Computed values

## tetragonal CaIrSi2P (space group I4mm), (100)-oriented surface
DFT (PBEsol) results
work function: 4.17 eV

## hexagonal Sn2GeSi (space group P6_3mc)
DFT (r2SCAN) results
shear modulus: 39 GPa
Young's modulus: 96 GPa